First-principles data

Crystal  System  Method  Remark  Zn 1s binding energy shift in the initial-state approximation, relative to the Zn mean in the pristine film [eV]  Zn 1s binding energy shift in the initial-state approximation, relative to the same atom without the defect [eV]
a-InGaZnO4 at a low density of 5.53 g/cm³  Zn atom (neighbours O at 1.86, 1.88 and 1.89 Å; nearest metal Ga at 2.94 Å; 3.48 Å from the defect) at interstitial H (charge +1; as a hydroxyl; nearest metals Ga at 2.4 Å, In at 2.7 Å, Ga at 2.8 Å, Zn at 2.9 Å and In at 3.5 Å)  DFT-r2SCAN  not checked against measurements; a learned potential made the glass; without the cell's charged background, about 0.2 eV higher per unit of positive charge; with the core hole its sign may differ  0.56  0.69
amorphous In-Ga-Zn oxide (In:Ga:Zn = 1:3:2)  Zn atom (bonded to 4 O; 2.84 Å from the defect) at interstitial H (charge -1; as a hydroxyl; nearest metals Zn at 2.4 Å, Zn at 2.5 Å, Zn at 2.8 Å, In at 2.9 Å and Ga at 2.9 Å)  DFT-r2SCAN  not checked against measurements; a learned potential made the glass; metals trap two of the electrons, and in HSE06 such forms are almost never as stable as charge +1; without the cell's charged background, about 0.2 eV higher per unit of positive charge; with the core hole its sign may differ  -0.23  0.00